Calculated properties

| crystal | space group | system | theory | remark | result |
|---|---|---|---|---|---|
| gallium phosphide GaP | - | nitrogen on the phosphorus site adjacent to silicon on the gallium site, charge 0, spin 1/2, about Cs symmetry, nucleus: Ga with 1 N at 2.12 Å and 3 P at 2.39 to 2.41 Å, 3.29 Å from the atom with the most spin | DD-PBE0 on HSE06 geometries | probably depends on the cell's size | net spin within the atom's Voronoi cell 0.053 electrons |
| 3C-SiC | - | copper on the silicon site, 3C polytype, charge -1, spin 1, about C3v symmetry, nucleus: Si with 4 C at 1.84 to 1.90 Å, 3.13 Å from the atom with the most spin, mean of 3 alike | hybrid DFT (HSE06) | - | net spin within the atom's Voronoi cell 0.001 electrons; spin-up minus spin-down s occupation in the atom's PAW sphere -0.002 electrons; integrated p spin density inside the atomic PAW sphere -0.005 electrons; N_d↑ − N_d↓ in the atom's PAW sphere 0.005 electrons |
| monoclinic HfO2 | P21/c | F on O's site next to Zr on Hf's site, charge 0, spin 1/2, on the O site with 3 Hf at a mean 2.08 Å, about C1 symmetry, nucleus: F with 2 Hf at 2.10 to 2.25 Å and 1 Zr at 2.22 Å, part of the defect, 2.22 Å from the atom with the most spin | hybrid DFT (HSE06) | - | net spin within the atom's Voronoi cell 0.052 electrons; integrated p spin density inside the atomic PAW sphere 0.008 electrons |
| cubic Y₂O₃ | No. 206 | chlorine on the oxygen site, charge -1, spin 1, about C1 symmetry, nucleus: Y with 6 O at 2.23 to 2.37 Å, 3.53 Å from the atom with the most spin, mean of 2 alike | r2SCAN on HSE06 geometries | - | net spin within the atom's Voronoi cell 0.139 electrons |